DFT results

## pair of neutral He and Os atoms in vacuum, energies in the center-of-mass system, collision at zero impact parameter, lowest state found
scalar-relativistic MP2 results
remark: not checked against measurements
distance of closest approach at 300 eV: 0.4729 Å
distance of closest approach at 1000 eV: 0.300 Å
distance of closest approach at 3000 eV: 0.1841 Å

## titanium mononitride (space group Fm-3m), substitutional iron impurity at the titanium site (FeTi)
r2SCAN results
remark: not checked against measurements
heat of solution of iron (references: bulk Fe and bulk Ti): 3.66 eV

## polar orthorhombic ZrO2 (space group 29) with cation-site Zn at 9.38% and compensating O vacancies on 4.69% of the O sublattice, cell and ions relaxed to zero stress, single Zr29Zn3O61 SQS cell, single-domain state, 1 along the long axis, 3 along P measured from the fluorite phase
r2SCAN results
remark: not checked against measurements
C44: 64 GPa
C55: 66 GPa
C66: 86 GPa

## a-HfO2 surface, OH coverage 6.7 nm⁻², reaction O-H* + O-Hf(NEtMe)3* → (O)2Hf(NEtMe)2* + HNEtMe (later ligand exchange; following O-H* + Hf(NEtMe)4 → O-Hf(NEtMe)3* + HNEtMe; the grafted Hf is bonded to two O and one OH of the surface), periodic surface cell, 1.19 nm²
r2SCAN+rVV10 results
remark: one patch of a glass that a learned potential made
d(H–N) at the TS (bond formed): 1.47 Å
TS bond length of the O–H bond that is cleaved: 1.11 Å
TS bond length of the Hf–N bond that is cleaved: 2.18 Å
lower bound on the TS imaginary frequency: 321 1/cm

## amorphous InGaZnO_x (In/Ga/Zn molar ratio 3/1/2), O atom (neighbours Zn at 1.89 Å (which has 4 O), In at 2.06 Å (5 O), In at 2.14 Å (5 O), In at 2.52 Å (6 O); 3.4 Å from the defect) at an O vacancy (charge 0; the missing O was bonded to 2 In, 1 Ga and 1 Zn; nearest metals In at 1.5 Å, In at 1.7 Å, Ga at 2.3 Å, Zn at 2.9 Å and Ga at 3.4 Å)
LAK ΔSCF on r2SCAN geometries results
remark: not checked against measurements; a learned potential made the glass; includes a lasting rearrangement of the glass
O 1s core-level binding energy shift relative to the O average in the defect-free film: -0.25 eV

## amorphous In-Zn oxide (In:Zn = 1:1), O atom (of a hydroxyl; neighbours In at 2.15 Å (which has 6 O), In at 2.23 Å (5 O), In at 2.43 Å (5 O); H at 0.976 Å; 0.98 Å from the defect) at interstitial H (charge -1; as a hydroxyl; nearest metals In at 2.6 Å, In at 2.6 Å, Zn at 2.7 Å, In at 2.7 Å and Zn at 2.7 Å)
r2SCAN results
remark: such values missed their lab check; a learned potential made the glass; the structure isn't a minimum in HSE06; it may ionize in a larger cell; metals trap two of the electrons, and in HSE06 such forms are almost never as stable as charge +1; includes a lasting rearrangement of the glass
nuclear quadrupole coupling constant C_Q of ¹⁷O: -5.63 MHz
EFG tensor asymmetry: 0.52

## zinc-blende SiGe, substitutional sulfur impurity at the silicon site (SSi), ordered-alloy cell, N↑ − N↓ equivalent to 1 μB with defect charge +1 and 0 μB with defect charge 0
DD-r2SCAN + one-dimensional multiphonon theory with HSE06 coupling results
remark: from an extrapolated curve; other routes probably dominate; such values missed their lab check badly, and real capture can be far faster
direct multiphonon electron capture cross-section at 300 K, charge state +1: 4.9e-21 cm²

## clean tungsten (110) surface, reaction Mo(CO)6 → Mo(CO)5* + CO* at a full inhibitor layer of 1,2,4-triazole (bound by triazole → C2H3N3*; 2.7 per nm²), simulation cell cross-section 1.48 nm²
r2SCAN+rVV10 results
remark: not checked against measurements
final-state energy with products adsorbed, relative to reactants at infinite separation: -1.71 eV

## elemental silicon, substitutional magnesium (MgSi), charge 0, spin 1, about C3v symmetry, nucleus: Si with 4 Si at 2.32 to 2.36 Å, 2.32 Å from the atom with the most spin, mean of 3 alike
HSE06 results
remark: the isotropic part lacks core polarization
isotropic hyperfine constant a(²⁹Si): 3.47 MHz
anisotropic part b of the silicon-29 hyperfine interaction (where A∥ = a + 2b): -0.83 MHz

## Ru(0001), with a quarter layer of O in hcp hollows (2×2), Cl atom (bonded to Si, and to Ru of the surface) of intact adsorbed Si(nPr)Cl3, coverage 0.99 per nm²
r2SCAN ΔSCF on r2SCAN+rVV10 geometries results
remark: not checked against measurements; at best metastable, as a reacted form is lower
core-level Cl 2p3/2 binding-energy shift (relative to Cl bonded to Si in gaseous Si(nPr)Cl3, after adding the adsorbate-free surface's work function): -0.93 eV
initial-state part of the Cl 2p3/2 shift (relative to Cl bonded to Si in gaseous Si(nPr)Cl3, after adding the adsorbate-free surface's work function): 1.39 eV
final-state (screening) part of the Cl 2p3/2 shift (relative to Cl bonded to Si in gaseous Si(nPr)Cl3, after adding the adsorbate-free surface's work function): -2.32 eV

## a-Si3N4 with 4.3 NH2/nm² and 4.3 NH/nm², reaction [C11H19O2]* + MoCl5 → Cl* + [C11H19O2]MoCl4 at a full inhibitor layer of 2,2,6,6-tetramethyl-3,5-heptanedione (enol) (bound by Hthd + NH2* → C11H19O2* + NH3; 1.7 per nm²), less one molecule per cell,, simulation cell cross-section 1.16 nm²
optB88-vdW//r2SCAN+rVV10 results
remark: not checked against measurements; its edge-sharing tetrahedra may be unusually reactive; its electronic state is in doubt; one patch of a glass that a learned potential made; the reference layer relaxed to a lower form; the slab has a lower form
final-state energy with products adsorbed, relative to reactants at infinite separation: -0.49 eV

## loss of CH3⁺ from gaseous C2H5Cl⁺ to leave neutral CH2Cl, parent molecule: chloroethane
ωB97M-V//ωB97X-D3(BJ) results
remark: not checked against measurements
0 K dissociation energy: 2.70 eV